Computed values

Within DFT (r2SCAN), CeNiSn [Pnma, #62] is found to have a shear modulus of 28.6 GPa, an E of 75.9 GPa, a Poisson coefficient of 0.33, a theoretical density of 8.13 g/cm³, a bulk modulus B of 71.9 GPa and a universal anisotropy index (5G_V/G_R + K_V/K_R − 6) of 2.2.